At the B3LYP-D4/C-PCM level, the aqueous cleavage of the Zr-O bond of Zr(OH)3-OZr(OH)3 (a cluster model of ZrO2) by water (2 further explicit waters, in pure water, hydrolysis) (remark: this method missed its lab check; rough, as its top isn't a saddle; the metal has fewer neighbors than in many solids, so may react far more easily than its film; the metal may hold too few waters; ωB97M-V's barriers on metals are below measured ones; forms with a further bridge, which can be much lower, were left out) shows a Gibbs energy change at 25 °C on going from the structure at the foot of the ωB97M-V barrier to the one at its top of 42.9 kJ mol⁻¹.

At the DFT-PBEsol level, the band of the rock of CH3 bonded to Si (mixed with the antisymmetric Si-C stretch of CH3 bonded to Si; the 2nd highest in wavenumber of 3 such; 2 modes per cell) at the reacting site after the step SiMe3(NMe2) → SiMe3* + NMe2* on Ru(0001) surface with a (2×2) overlayer of O in hcp hollows at 0.25 ML coverage (supercell cross-section 1.0 nm²) (remark: such values missed their lab check in r2SCAN+rVV10; the product may have lower forms) shows an intensity-weighted mean harmonic frequency of 734 1/cm.

According to PBE0-D4//rev-vdW-DF2, solid K4(OSiMe3)4 (molecular crystal, space group F-43c, 2 formula units per primitive cell) (remark: the same calculation in rev-vdW-DF2 missed its lab check on differences between like compounds; melting and decomposition are ignored; this method overstates metal-organics' vapor pressures, on average over tenfold) has a log10 vapour pressure (Pa) at 25 °C of -9.4, a log10 vapour pressure (Pa) at 175 °C of 1.0, a log10 vapour pressure (Pa) at 225 °C of 3.0, a log10 vapour pressure (Pa) at 275 °C of 4.7 and a temperature giving 1 Torr saturation vapor pressure over the solid of 475 K.

At the LAK on r²SCAN geometries level, an O atom (bonded to 1 In, 1 Ga and 1 Zn; to 1 In, 1 Ga and 2 Zn without the defect; 2.11 Å from the defect) at an O vacancy (charge +2; the missing O was bonded to 1 In and 2 Zn; nearest metals Zn at 2.0 Å, Zn at 2.4 Å, In at 2.7 Å, Ga at 3.1 Å and Ga at 3.5 Å) in amorphous In-Ga-Zn oxide (In:Ga:Zn = 1:1:2) (remark: such values missed their lab check; a learned potential made the glass) shows a ¹⁷O quadrupolar coupling constant C_Q of -3.62 MHz.

At the PBEsol on HSE06 geometries level, a Ta–N defect pair (Ta_Hf–N_i) in monoclinic hafnium oxide (charge -3, spin 1/2, about C1 symmetry, nucleus: Hf with 7 O at 2.04 to 2.24 Å, 3.48 Å from the atom with the most spin) shows a spin density integrated over the atom's Voronoi cell of 0.013 electrons.

At the HSE06-D3(BJ)//r²SCAN+rVV10 with a ωB97M-V cluster correction level, the etch step (*N)2(*NH)SiCl + HCl(g) → (*N)(*NH)SiCl2 + *NH (HCl breaking the Si-N back bond (to *N)) on β-Si3N4(0001) with 6.0 NH2 and 6.0 NH per nm² (1.50 nm² cell) (remark: r2SCAN+rVV10 missed its lab check on barriers; a higher saddle may lie on the way; the saddle covers only part of the step) shows an E(TS) − E(separated reactants) of 2.11 eV and a reverse barrier from an intermediate of 0.23 eV.

According to r²SCAN+rVV10, ZrO2 (Pca2₁) doped with Sn at 6.25% of the cation sublattice ((111) thin film, in-plane biaxial strain 0%, one Zr30Sn2O64 quasirandom supercell, homogeneous ferroelectric switching along the polar/spacer layer-exchange path) has a volume per cation at the transition state of 33.94 Å³ and a calculated VBM–CBM gap (at the transition state) of 4.45 eV.

At the r²SCAN+rVV10 level, SiCl2 adsorbate on a bare m-ZrO2(-111) slab (adsorbed as the whole molecule, 0.75 per square nanometre) shows a shortest interfacial Cl-Zr bond, adsorbate Cl to substrate Zr of 2.67 Å, a shortest interfacial Si-O bond, adsorbate Si to substrate O of 1.66 Å and a largest change in Si–Cl bond distance upon adsorption of 0.335 Å.

According to spin-polarized r²SCAN+rVV10 on geometries relaxed without spin, a wurtzite Al0.67Sc0.33N(0001) film sandwiched between two Pt(111) electrodes under short-circuit boundary conditions (8 cation planes thick, ordered alloy with zigzag chains of the rarer cation, fcc Pt strained to fit the film, abrupt single-domain model, polarized from bottom to top, with one added H atom in the layer of cation plane 7 from the bottom, one per 55 Å², neutral cell) (remark: not checked against measurements) has an uncorrected E_form of the added H (reference H2, 0 K) of 0.22 eV.

According to DFT-HSE06, a N–vacancy defect pair (N_O–V_Y) in cubic yttrium oxide (charge +1, spin 1/2, on the Y site with 6 O at a mean 2.28 Å, about C1 symmetry, nucleus: Y with 6 O at 2.21 to 2.43 Å and 1 N at 2.87 Å, 2.87 Å from the atom with the most spin) (remark: the isotropic part lacks core polarization) has a ⁸⁹Y HFC principal value (smallest in magnitude) of 3.14 MHz, a ⁸⁹Y hyperfine A-tensor eigenvalue of second-largest magnitude of 4.27 MHz and a ⁸⁹Y HFC principal value (largest in magnitude) of 4.57 MHz.

According to rev-vdW-DF2, an ordered monolayer of the phosphonic acid C12H27O3P (R-PO(OH)2 → RPO3H* + ½ H2, R = dodecyl) on bare Al(111) (4.84 molecules per nm², 1 per cell) has a tail gauche bond count of 0 per cell, a number of adsorbate–surface bonds averaged over the molecules of 2 per molecule and a mean bond length between adsorbate O and surface Al of 1.96 Å.

At the r²SCAN+rVV10 level, a B atom (in BCl2; bonded to 2 Cl, and to F of the surface) of reacted BCl3 (split into BCl2F (with F from the slab, with no bond to the surface) and Cl (on Si)) on fluorine-passivated Si(111) surface with one F per outermost Si atom (adsorbed at a surface density of 0.87 × 10¹⁴ per cm²) (remark: an idealized termination; other products may be lower) shows an interatomic distance between bonded B and Cl atoms of 1.74 Å, a B–F bond length to the surface of 1.31 Å and a vertical distance above the highest heavy atom of the adsorbate-free surface of 2.7 Å.

At the HSE06 on r²SCAN geometries level, an O atom (bonded to 2 In and 1 Ga; to 3 In and 1 Ga without the defect; 3.79 Å from the defect) at an O vacancy holding one H (charge +1; as H on metal; the missing O was bonded to 4 In; nearest metals In at 2.0 Å, In at 2.3 Å, In at 2.4 Å, In at 2.5 Å and In at 3.3 Å) in non-crystalline In-Ga oxide of metal composition In:Ga = 2:1 (remark: such values missed their lab check; a learned potential made the glass; includes a lasting rearrangement of the glass) shows a ¹⁷O quadrupolar coupling constant C_Q of 5.46 MHz.

According to r²SCAN+rVV10, a shorted capacitor of tetragonal (P4mm) KNbO3 (001) between Pt(001) electrodes (16 cation planes thick, ending in NbO2 below and KO above, fcc Pt strained to fit the film, abrupt single-domain model, polarized toward the top interface, reached by spontaneous reversal from the opposite polarity) (remark: not checked against measurements; a band edge is near the Fermi level in r2SCAN+rVV10, so carriers may spill into the film) has an out-of-plane polarization of the mid-film structure, evaluated at zero field of 37.9 μC cm⁻² and a D (mid-film) of 38.0 μC cm⁻².

At the rev-vdW-DF2 level, an ordered monolayer of the amine C18H39N (R-NH2 → RNH2*, R = octadecyl) on clean rutile TiO2(110) (coverage 3.49 molecules nm⁻², 2 per surface cell) (remark: this kind of calculation missed its lab check; sensitive to the slab's thickness; such tilts were far too large) shows an average inclination of the tails to the substrate normal of 54 °.

According to r²SCAN ΔSCF on r²SCAN+rVV10 geometries, an O atom (bonded to O, and to P of the surface) of intact adsorbed O2 on bare InP(110) (coverage 0.68 per nm²) (remark: its lab check passed, but had no case like this; a bond of the surface opens; less sure, as electrons probably drifted into a level that the hole pulls down) has an O 1s core-level binding energy (CLBE, from the surface's pre-adsorption vacuum level, aligned to one measured peak) of 536.99 eV.

According to RPBE on rescaled rev-vdW-DF2 geometries, atomic O on the W(100) surface (1.2 O atoms/nm², most stable site) (remark: the same calculation in rev-vdW-DF2 missed its lab check on pure metals) has an energy change on adsorbing one oxygen atom from gaseous H2O, leaving H2 in the gas phase (negative if energy is released) of -1.52 eV.

According to RPBE//rev-vdW-DF2, the reaction MoCl4* → MoCl3* + Cl* on Si-terminated tetragonal MoSi2(112) precovered with 16.9 Si per nm² (1.24 nm² cell) (remark: the layer has a lower arrangement that the search missed; the surface itself rearranges; counts from the reactant's rearranged layer; the barrier may be too low, as DFT didn't follow the whole path; the clean surface's value is doubtful) has a TS energy shift, covered minus clean surface, gas-referenced of 0.39 eV.

At the optB88-vdW//rev-vdW-DF2 level, the reaction Ni(CH2CHCH2)(Cp)* → Ni(cyclo[CCHCHCHCH])(CH2CHCH2)* + H* on Ni-terminated δ-Ni2Si(100) (axes b < a < c) precovered with 4.8 I per nm² (cell cross-section 1.05 nm^2) (remark: the same calculation in rev-vdW-DF2 missed its lab check on clean surfaces' barriers; the layer rearranges into a higher form than its reference, and a lower one may exist) shows an activation barrier relative to the adsorbed reactant of 1.88 eV and a transition-state energy relative to the gas-phase reactant of 0.83 eV.

At the r²SCAN+rVV10 level, the band of the C-C stretch of CH bonded to two C and Hf (mixed with the bend of CH bonded to two C and Hf; C-C stretch of CH3 bonded to C; the higher in wavenumber of 2 such; one mode per cell) at the reacting site after the step O-H* + Hf(MeCp)2Me(OMe) → O-Hf(MeCp)Me(OMe)* + MeCpH on α-cristobalite SiO2(101) with 4.9 single silanols per nm² (1.6 nm² cell) (remark: not checked against measurements; the product may have lower forms) shows an infrared intensity per cell for polarization perpendicular to the surface of 2.4 km/mol.

According to RPBE ΔSCF on r²SCAN+rVV10 geometries, a C atom (bonded to O and Cr; one of 5 alike) of intact adsorbed Cr(CO)6 on bare NiSi(010), in the setting Pnma, whose b is the shortest axis (coverage 0.89 per nm²) (remark: its lab check passed, but had no case like this; the thin slab distorts; the surface is metastable, as it has a lower form; at best metastable, as a reacted form is lower; a charge-transfer final state, so the main line may lie higher) has a C 1s core-level binding energy (CLBE, Fermi-level reference, aligned to one measured peak) of 285.90 eV.

At the ωB97X-D3(BJ) level, gaseous MgCp(SiH3)⁺ (doublet, cation of: (cyclopentadienyl)(silyl)magnesium) shows a Hirshfeld charge on Mg of 0.65 e, a sum of Hirshfeld atomic charges over the C5H5 ligand of -0.02 e, a silyl Hirshfeld charge of 0.37 e, a Mg Hirshfeld spin population of 0.27, a Hirshfeld spin density on the cyclopentadienyl ligand of 0.03 and a Hirshfeld spin population (Nα − Nβ) of the SiH₃ moiety of 0.71.

At the optB86b-vdW on r²SCAN geometries level, vacancy-mediated Fe diffusion in NbSi2 (niobium disilicide) (#180) (replacing niobium, with a niobium-site vacancy as its partner) shows a m_Fe, lowest-energy state of 0 Bohr magnetons.

At the rev-vdW-DF2 level, the HfSe2 monolayer supported on a polar α-In2Se3-like Al2Se3 monolayer (1×1/1×1 stacking, polar layer strained to match, polarization pointing toward HfSe2 on its tetrahedral side) (remark: not checked against measurements; rough, as the gap is nearly or fully closed) shows an energy of the HfSe2 valence-band top with respect to the polar layer's valence-band top of -0.492 eV, a vacuum-aligned VBM of HfSe2 (vacuum taken below the polar layer) of -7.053 eV, a conduction band offset ΔEc (HfSe2 minus polar layer) of -1.624 eV and an energy of the HfSe2 conduction band bottom minus the vacuum energy under the polar layer of -6.558 eV.